DFT results

Q: What does PBEsol give for tetragonal MgRuGe (magnesium ruthenium germanide) (space group P4/nmm)?
A: The electrical resistivity of a square nanowire 8 nm wide at 300 K is 33.7 μΩ-cm.

Task: estimate the PBEsol result for tetragonal Nb3Re intermetallic (space group P4/mmm).
Answer: electrical resistivity of a square nanowire 8 nm wide at 300 K 14.7 μΩ-cm

Task: estimate the PBEsol result for AcSnGe (space group Cmcm).
Answer: electrical resistivity of a square nanowire 8 nm wide at 300 K 40.0 μΩ-cm

Q: What does PBEsol give for tetragonal InThTe (indium thorium telluride) (space group P4/nmm)?
A: The electrical resistivity of a square nanowire 8 nm wide at 300 K is 35.4 μΩ-cm.

Task: estimate the PBEsol result for hexagonal ThPtIn intermetallic (space group P-62m).
Answer: electrical resistivity of a square nanowire 8 nm wide at 300 K 48.2 μΩ-cm

Q: What does PBEsol give for cubic NbC?
A: The electrical resistivity of a square nanowire 8 nm wide at 300 K is 22.7 μΩ-cm.

Q: What does PBEsol give for tetragonal HfSiS (space group P4/nmm)?
A: The electrical resistivity of a square nanowire 8 nm wide at 300 K is 44.7 μΩ-cm.

Task: estimate the PBEsol result for hexagonal Pt2ZrAl intermetallic (space group P6_3/mmc).
Answer: electrical resistivity of a square nanowire 8 nm wide at 300 K 35.3 μΩ-cm

Q: What does PBEsol give for hexagonal Ca2CuZn intermetallic (space group P6_3/mmc)?
A: The electrical resistivity of a square nanowire 8 nm wide at 300 K is 22.7 μΩ-cm.

Task: estimate the PBEsol result for L10 TiGa.
Answer: electrical resistivity of a square nanowire 8 nm wide at 300 K 19.0 μΩ-cm

Q: What does PBEsol give for B32 LiZn?
A: The electrical resistivity of a square nanowire 8 nm wide at 300 K is 17.2 μΩ-cm and the phonon-limited resistivity–density product at 300 K is 30.8 μΩ cm g/cm³.

Task: estimate the PBEsol result for trigonal Zr2TaC3 (zirconium tantalum carbide) (space group P-3m1).
Answer: electrical resistivity of a square nanowire 8 nm wide at 300 K 35.8 μΩ-cm

Q: What does PBEsol give for cubic Ba3Ir4Si4 (barium iridium silicide) (space group I-43m)?
A: The electrical resistivity of a square nanowire 8 nm wide at 300 K is 110.4 μΩ-cm.

Task: estimate the PBEsol result for tetragonal NbH (niobium hydride) (space group I-4m2).
Answer: electrical resistivity of a square nanowire 8 nm wide at 300 K 22.4 μΩ-cm

Task: estimate the PBEsol result for KIrAs (space group P4/nmm).
Answer: electrical resistivity of a square nanowire 8 nm wide at 300 K 58.6 μΩ-cm

Q: What does PBEsol give for tetragonal ZrNiPt2 intermetallic (space group I4/mmm)?
A: The electrical resistivity of a square nanowire 8 nm wide at 300 K is 29.8 μΩ-cm.

Q: What does PBEsol give for CaBeSi (space group P4/nmm)?
A: The electrical resistivity of a square nanowire 8 nm wide at 300 K is 84.5 μΩ-cm.

Q: What does PBEsol give for tetragonal Yb2CdPb intermetallic (space group P4/mmm)?
A: The electrical resistivity of a square nanowire 8 nm wide at 300 K is 20.3 μΩ-cm.

Q: What does PBEsol give for hexagonal Zr2B2S (space group P6_3/mmc)?
A: The electrical resistivity of a square nanowire 8 nm wide at 300 K is 30.9 μΩ-cm.

Task: estimate the PBEsol result for tetragonal Os2Au3GaAl2 intermetallic (space group P4/mmm).
Answer: electrical resistivity of a square nanowire 8 nm wide at 300 K 16.6 μΩ-cm

Task: estimate the PBEsol result for hexagonal Hf3Zr4Zn intermetallic (space group P-6m2).
Answer: electrical resistivity of a square nanowire 8 nm wide at 300 K 155.4 μΩ-cm

Task: estimate the PBEsol result for cubic Ti2MoTc intermetallic (space group Fm-3m).
Answer: electrical resistivity of a square nanowire 8 nm wide at 300 K 21.0 μΩ-cm

Task: estimate the PBEsol result for ZrNiIr2 (space group P4/mmm).
Answer: electrical resistivity of a square nanowire 8 nm wide at 300 K 19.4 μΩ-cm

Q: What does PBEsol give for orthorhombic RaPd2Ge (radium palladium germanide) (space group Pmmn)?
A: The electrical resistivity of a square nanowire 8 nm wide at 300 K is 26.2 μΩ-cm.

Task: estimate the PBEsol result for cubic SrPdSi (strontium palladium silicide) (space group P2_13).
Answer: electrical resistivity of a square nanowire 8 nm wide at 300 K 70.6 μΩ-cm

Q: What does PBEsol give for rhombohedral Ba3Ge2C6H3 (space group R3m)?
A: The electrical resistivity of a square nanowire 8 nm wide at 300 K is 34.1 μΩ-cm.

Q: What does PBEsol give for HfTe (space group P4/nmm)?
A: The electrical resistivity of a square nanowire 8 nm wide at 300 K is 95.4 μΩ-cm.

Task: estimate the PBEsol result for PtTeSe (space group P3m1).
Answer: electrical resistivity of a square nanowire 8 nm wide at 300 K 46.5 μΩ-cm

Q: What does PBEsol give for Pd3In (space group Pmma)?
A: The electrical resistivity of a square nanowire 8 nm wide at 300 K is 20.5 μΩ-cm.

Task: estimate the PBEsol result for tetragonal CaRh2Ge2 (calcium rhodium germanide) (space group I4/mmm).
Answer: electrical resistivity of a square nanowire 8 nm wide at 300 K 22.4 μΩ-cm

Task: estimate the PBEsol result for YbNiAl4 (space group Cmcm).
Answer: electrical resistivity of a square nanowire 8 nm wide at 300 K 16.6 μΩ-cm

Task: estimate the PBEsol result for LaNiCuGe2 (space group I-4m2).
Answer: electrical resistivity of a square nanowire 8 nm wide at 300 K 19.7 μΩ-cm